When Au₂Ba₁₃ in P1̄ is calculated with r²SCAN, the closest Ba–Au contact distance is 3.23 Å and the nearest-neighbour spacing d(Ba–Ba) is 4.54 Å. When Pd₆RhBa₁₂ in R3̄ is calculated with r²SCAN, the closest Ba–Rh contact distance is 3.01 Å and the closest Ba–Pd contact distance is 3.10 Å. We ran r²SCAN on Hg₃PbF₈ in Pm3̄m and found that its closest Hg–F contact distance is 2.42 Å and its closest Pb–F contact distance is 2.49 Å. We ran r2SCAN+rVV10 on PrLa₂Rb₃Te₆ in C2/m and found that its closest Pr–Te contact distance is 3.22 Å, its closest La–Te contact distance is 3.24 Å and its closest Rb–Te contact distance is 3.64 Å.